DFT results

We ran r²SCAN+U ΔSCF estimate, scaled to measurement on cubic KRbSiF₆ (space group F4̄3m) (site: Rb) and found that its estimated energy of Eu²⁺'s lowest 4f-5d absorption is 3.90 eV.
We ran r²SCAN+U ΔSCF, scaled to measurement on Rb6Ba3P4S16 (space group P-42m) (site: Ba1) and found that its estimated energy of Eu²⁺'s lowest 4f-5d absorption is 2.85 eV.
We ran r²SCAN+U ΔSCF, scaled to measurement on monoclinic Ca₅Si₂N₆ (space group C2/c) and found that its estimated energy of Eu²⁺'s lowest 4f-5d absorption is 1.47 eV.
When CaSiN2 (space group I-42d) is calculated with r²SCAN+U ΔSCF, scaled to measurement, the estimated energy of Eu²⁺'s lowest 4f-5d absorption is 2.25 eV.
When KLiSiF6 (space group F-43m) is calculated with r²SCAN+U ΔSCF, scaled to measurement, the estimated energy of Eu²⁺'s lowest 4f-5d absorption is 4.03 eV.
When orthorhombic BeSrF₄ (space group Pnma) is calculated with r²SCAN+U ΔSCF, scaled to measurement, the estimated energy of Eu²⁺'s lowest 4f-5d absorption is 3.66 eV.
We ran r²SCAN+U ΔSCF estimate, scaled to measurement on hexagonal K₂GeF₆ (space group P6₃mc) (site: K2) and found that its estimated energy of Eu²⁺'s lowest 4f-5d absorption is 4.02 eV.
When cubic Be₂RbF₅ (space group P4₁32) is calculated with r²SCAN+U ΔSCF, scaled to measurement, the estimated energy of Eu²⁺'s lowest 4f-5d absorption is 3.30 eV.
We ran r²SCAN+U ΔSCF estimate, scaled to measurement on rhombohedral K₂SiH₃Br (space group R3m) and found that its estimated energy of Eu²⁺'s lowest 4f-5d absorption is 2.62 eV.